DFT results

1. GeIn2Te4, Cl substituting for Te (6-fold site) in a sheet, 25% Cl: LDA (remark: doubtful) work function 4.56 eV
2. rhombohedral TiNbH$_4$ (R-3m): PBEsol density of states within about 0.4 eV of the Fermi level 0.386 states/eV per atom
3. CoNi3Si8 (Cmmm), neutral Ni vacancy (site 2 of 2), 24-atom cell, from the pure elements: PBEsol formation energy 2.63 eV
4. Si3Ge2C3 (Fmm2): SCAN volume 13.3 Å³/atom
5. hexagonal NbSiC$_2$ (P6$_3$mc), P atom occupying a C lattice site (next to 3 Nb and 1 Si), 1/16 substitution: PBE density of states within about 0.4 eV of the Fermi level 0.394 states/eV per atom
6. tetragonal Cu$_2$Co$_2$AsSb (P4mm), neutral vacant As site, simulation box of 24 atoms: PBE density of states within about 0.4 eV of the Fermi level 0.754 states/eV per atom, largest spin moment on one atom 0.000 μB
7. orthorhombic ordered W$_{0.5}$Mo$_{0.5}$Se$_2$ (Pmma), freestanding sheet, thickness of 2 layers: MACE-MPA-0+D3(BJ) (machine-learned potential) cleavage energy 0.51 J/m2
8. orthorhombic CSi$_7$ (Amm2), neutral vacant Si site (site 5 of 5), in the carbon-rich limit, using a cell of 32 atoms: MACE-MPA-0 (machine-learned potential) formation energy 1.27 eV
9. tetragonal CsPbI$_2$Cl (P4/mmm): PET-OMAD-S (machine-learned potential) volume 44.0 Å³/atom
10. orthorhombic TiRuO$_4$(100) slab (Cmmm), 6.5-Å-thick slab: PBEsol+U work function 5.76 eV
11. cubic Tl$_3$NbSe$_4$ (I-43m): PBE electron effective mass 1.23 m_e
12. tetragonal HfO$_2$, biaxially strained by +3% in the (001) plane: GW (G0W0@PBE) calculated widest gap near the Fermi level 5.623 eV, calculated gap between filled and empty levels 5.623 eV [lab value: unstrained HfO2 (phase not stated): band gap 6.0 eV]
13. monoclinic Sn$_2$Si$_2$CGe$_3$ (Pm), Sb atom occupying a Sn lattice site (next to 2 C), 12.5% Sb-doped: PBEsol density of states within about 0.4 eV of the Fermi level 0.120 states/eV per atom
14. chalcopyrite CuInSe$_2$: r²SCAN lattice constant a 5.804 Å, lattice constant c 11.67 Å [lab value: a = 5.785, c = 11.56 Å (chalcopyrite, 298 K)]
15. trigonal B$_2$AsSb(11-20) slab (P3m1), 3.6-Å-thick slab: LAK (remark: doubtful: it includes the strain energy of another functional's geometry) surface energy 0.81 J/m2
16. cubic RhAl$_3$(111) slab (Pm-3m), 8.9-Å-thick slab: PBEsol work function 4.43 eV
17. rhombohedral Zr$_3$Si$_3$N$_8$ (R3), neutral F interstitial, 28-atom cell, chemical potentials of the pure elements: PBEsol formation energy -1.81 eV
18. orthorhombic NbMoSe$_4$ (Pmma), freestanding sheet, thickness of 3 layers: PBE+rVV10L density of states within about 0.2 eV of the Fermi level 0.629 states/eV per atom
19. Ge2SnSiO8 (Pm): PBE hole mass (harmonic mean over directions) 1.396 m_e
20. cubic Si (Ia-3), substitutional As impurity, 3.12% As-doped: MS2 calculated gap between filled and empty levels 0.000 eV
21. trigonal Cd$_2$PCl (P3m1): SCAN (remark: doubtful: it includes the strain energy of another functional's geometry) formation energy -0.48 eV/atom
22. 2H-TaS$_2$, freestanding sheet, 1L: PBE+D3(BJ) formation energy -1.06 eV/atom
23. orthorhombic Ga$_3$AsSb$_2$(010) slab (Imm2), 12.9-Å-thick slab: PBE+D3(BJ) electron affinity 4.23 eV
24. rock-salt BaTe, neutral vacant Ba site, in the tellurium-rich limit, using a cell of 32 atoms: PBE (remark: doubtful: it includes the strain energy of another functional's geometry) formation energy 2.24 eV